Simulation summary

Zr2Ir3In2 (R-3m, no. 166) was studied in r²SCAN, where its resistivity times mean free path along worst axis equals 25.2 ×10⁻¹⁶ Ω m².

ZrCuSi (I4/mmm, no. 139) was studied in r²SCAN, where its resistivity times mean free path along worst axis equals 18.6 ×10⁻¹⁶ Ω m².

Within r²SCAN, Ta5Mo (P2/m, no. 10) is found to have a resistivity times mean free path along worst axis of 7.44 ×10⁻¹⁶ Ω m².

Pt12CuSn3 (P4/mmm, no. 123) was studied in r²SCAN, where its resistivity times mean free path along worst axis equals 43.0 ×10⁻¹⁶ Ω m².

Y3Mg3IrCuAg (P-6, no. 174) was studied in r²SCAN, where its resistivity times mean free path along worst axis equals 24.6 ×10⁻¹⁶ Ω m².

Within r²SCAN, Ti3Sb2 (Pnma, no. 62) is found to have a resistivity times mean free path along worst axis of 53.5 ×10⁻¹⁶ Ω m².

Within r²SCAN, YAlSn (Cmcm, no. 63) is found to have a resistivity times mean free path along worst axis of 29.5 ×10⁻¹⁶ Ω m².

Hf4GeC2Bi (P-6m2) was studied in r²SCAN, where its resistivity times mean free path along worst axis equals 49.1 ×10⁻¹⁶ Ω m².

Hf3Ni2Ge3 (Cmcm) was studied in r²SCAN, where its resistivity times mean free path along worst axis equals 23.5 ×10⁻¹⁶ Ω m².

Within r²SCAN, Hf3C2As (P63/mmc, no. 194) is found to have a resistivity times mean free path along worst axis of 63.2 ×10⁻¹⁶ Ω m².

Sr4Pd5ZnP6 (Immm, no. 71) was studied in r²SCAN, where its resistivity times mean free path along worst axis equals 44.8 ×10⁻¹⁶ Ω m².

Within r²SCAN, YPd4As2 (Cmmm, no. 65) is found to have a resistivity times mean free path along worst axis of 17.4 ×10⁻¹⁶ Ω m².

Within r²SCAN, TaCrFe4 (P-3m1, no. 164) is found to have a resistivity times mean free path along worst axis of 20.8 ×10⁻¹⁶ Ω m² and a spin polarisation of current of 26 %.

CrFe2Ir (I-4m2) was studied in r²SCAN, where its resistivity times mean free path along worst axis equals 15.0 ×10⁻¹⁶ Ω m² and its spin polarisation of current equals 22 %.

Within r²SCAN, Rh6PtGa (C2/m) is found to have a resistivity times mean free path along worst axis of 12.9 ×10⁻¹⁶ Ω m².

Mn3FeN3 (P63/mmc, no. 194) was studied in r²SCAN, where its resistivity times mean free path along worst axis equals 40.7 ×10⁻¹⁶ Ω m².

YRuPdSi2 (I-4m2, no. 119) was studied in r²SCAN, where its resistivity times mean free path along worst axis equals 18.5 ×10⁻¹⁶ Ω m².

La2CoGaC (P4/mmm, no. 123) was studied in r²SCAN, where its resistivity times mean free path along worst axis equals 32.5 ×10⁻¹⁶ Ω m².

Within r²SCAN, Pt2SnSb (P-6m2, no. 187) is found to have a resistivity times mean free path along worst axis of 18.9 ×10⁻¹⁶ Ω m².

Within r²SCAN, Sr2Cu3AgGa4 (P-4m2, no. 115) is found to have a resistivity times mean free path along worst axis of 24.0 ×10⁻¹⁶ Ω m².

CaPt2Ge2 (C2/m, no. 12) was studied in r²SCAN, where its resistivity times mean free path along worst axis equals 23.7 ×10⁻¹⁶ Ω m².

Within r²SCAN, Rh4Ir5 (I4/mmm, no. 139) is found to have a resistivity times mean free path along worst axis of 5.15 ×10⁻¹⁶ Ω m².

NiRuAs4 (P2/m, no. 10) was studied in r²SCAN, where its resistivity times mean free path along worst axis equals 28.9 ×10⁻¹⁶ Ω m² and its spin polarisation of current equals 19 %.

Within r²SCAN, Sc2Pd2Bi (P4/mbm, no. 127) is found to have a resistivity times mean free path along worst axis of 24.3 ×10⁻¹⁶ Ω m².